Simulation summary

compound & space group & system & method & remark & E$_{form}$ [eV] \\
\hline
Ga$_{6}$N$_{4}$PAs & P3m1, #156 & neutral vacant nitrogen site (Va$_{N}$) (site 2 of 4), 36-atom supercell, elemental reference states & DFT-r2SCAN & - & 3.71 \\
Co$_{5}$Ag$_{3}$ & P2/m, #10 & neutral vacant cobalt site (Va$_{Co}$) (site 2 of 3), Ag-rich case, periodic cell with 32 atoms & DFT-PBEsol & - & 2.12 \\
Rh$_{6}$PtGa & C2/m, #12 & neutral vacant gallium site (Va$_{Ga}$), 32-atom supercell, elemental reference states & r2SCAN+D3(BJ)-ATM & - & 3.06 \\
SrY4Se5 & R-3m & neutral Se vacancy (site 1 of 3), 30-atom cell, from the pure elements & PET-MAD-S 1.6 (machine-learned potential) & - & 3.91 \\
Al$_{2}$GaInSb$_{4}$ & No. 38 & neutral Ga$_{\mathrm{Al}}$ defect (site 2 of 2), supercell size: 32 atoms, reference: pure elements & PET-OMat-S (machine-learned potential) & - & 0.02 \\
In$_{4}$Ga$_{3}$AlP$_{8}$ & Pm, #6 & neutral antisite indium on the gallium sublattice (In$_{Ga}$) (site 2 of 3), 32-atom supercell, elemental reference states & rev-vdW-DF2 & doubtful: it includes the strain energy of another functional's geometry & 0.59 \\
LaZn3Si & I4mm & neutral La-on-Zn antisite (4-fold site), 25-atom cell, from the pure elements & PET-OMAD-S (machine-learned potential) & - & 1.15 \\
Sr4GeTeI2 & P2/m & neutral I interstitial, 32-atom cell, from the pure elements & r2SCAN+rVV10 & - & -1.38 \\
Mg$_{2}$Pd$_{4}$In$_{3}$ & P$\bar{3}$m1, #164 & neutral vacant indium site (Va$_{In}$) (14-fold site), 36-atom supercell, elemental reference states & r2SCAN+SOC & doubtful: it includes the strain energy of another functional's geometry & 0.68 \\
Y6UO12 & R-3 & neutral Y interstitial, 38-atom cell, from the pure elements & GAM & doubtful: it includes the strain energy of another functional's geometry & 0.28 \\
Al$_{5}$NAs$_{4}$ & Cm, #8 & neutral antisite arsenic on the aluminum sublattice (As$_{Al}$) (site 2 of 5), 50-atom supercell, elemental reference states & DFT-r2SCAN & - & 2.77 \\
SrAg2GaGe & I4mm & neutral Ag vacancy, 25-atom cell, from the pure elements & DFT-r2SCAN & - & 0.92 \\
Al$_{2}$PAs & P3m1, #156 & neutral vacant phosphorus site (Va$_{P}$) (site 2 of 4), 64-atom supercell, elemental reference states & DFT-HSE06 & doubtful: it includes the strain energy of another functional's geometry & 4.47 \\
Zr2Ti5NiSi8 & Pm & neutral Si vacancy (site 3 of 8), 32-atom cell, from the pure elements & DFT-HSE06 & doubtful: it includes the strain energy of another functional's geometry & 1.78 \\
CsKZnSn & Amm2, #38 & neutral vacant cesium site (Va$_{Cs}$), 32-atom supercell, elemental reference states & DFT-r2SCAN & - & 1.23 \\
AuCuIn$_{4}$ & P4/mmm, #123 & neutral vacant gold site (Va$_{Au}$), 24-atom supercell, elemental reference states & vdW-DF2 & doubtful: it includes the strain energy of another functional's geometry & -0.18 \\
In$_{3}$AlP$_{2}$As$_{2}$ & P3m1, #156 & neutral aluminum self-interstitial (Al$_{i}$), 32-atom supercell, elemental reference states & DFT-HSE06 & doubtful: it includes the strain energy of another functional's geometry & 2.51 \\
CrAs$_{2}$ & Pnn2, #34 & neutral antisite chromium on the arsenic sublattice (Cr$_{As}$), As-rich case, periodic cell with 36 atoms & SCAN+rVV10 & doubtful: it includes the strain energy of another functional's geometry & 4.13 \\
Ta$_{5}$W$_{3}$ & P4/mmm, #123 & neutral vacant tantalum site (Va$_{Ta}$) (site 1 of 3), Ta-rich case, periodic cell with 32 atoms & r2SCAN+rVV10 & - & 5.52 \\
VRuCoPt & Pmmm, #47 & neutral antisite ruthenium on the vanadium sublattice (Ru$_{V}$), 32-atom supercell, elemental reference states & DFT-r2SCAN & - & 2.22 \\
MgGa2Se2Te2 & P1 & neutral Mg-on-Ga antisite (site 1 of 2), 35-atom cell, from the pure elements & DFT-PBEsol & - & -0.10 \\
Ba2Lu2O5 & Ima2 & neutral Li interstitial, 36-atom cell, from the pure elements & r2SCAN+D3(BJ) & - & 0.90 \\
Ba2Au3Ge & Pmm2 & neutral Au vacancy (next to 1 Au and 2 Ge), 24-atom cell, from the pure elements & DFT-PBEsol & - & 1.23 \\
Rh2AuIn & P4/mmm & neutral Au vacancy, 32-atom cell, from the pure elements & PET-OMat-S (machine-learned potential) & - & 1.74 \\